Simulation summary

compound	space group	theory	computed band gap [eV]
GeHfV	I4/mmm	DFT-PBEsol	0.00